Simulation summary

* isolated system of one neutral potassium atom and one neutral barium atom, lowest electronic state found: scalar-relativistic r²SCAN energy of the next electron configuration found above the lowest (0.25 Å apart) 0.08 eV, energy of the next electron configuration found above the lowest (0.3 Å apart) 1 eV, energy of the next electron configuration found above the lowest (0.45 Å apart) 0.52 eV, energy of the next electron configuration found above the lowest (0.5 Å apart) 0.98 eV, energy of the next electron configuration found above the lowest (0.9 Å apart) 0.29 eV, energy of the next electron configuration found above the lowest (1 Å apart) 0.46 eV